Calculations on Sc2Te3 [Immm] with r2SCAN+rVV10 yield an energy of formation of -1.4 eV/atom.
With the RPA on the spins' coupling (on r2SCAN+U's orbitals), we obtain for CaV4O9 [P4/n] a lead of parallel spins by the RPA of -8 meV per magnetic atom.
With r²SCAN, we obtain for KNi2S2 [I4/mmm] an energy of formation of -0.7 eV/atom.
Calculations on RaAlSi5O2N7 [P1] with r²SCAN yield a density of 4.42 g/cm³, an energy above competing phases of -10 meV/atom and a cohesive energy of 6.00 eV/atom.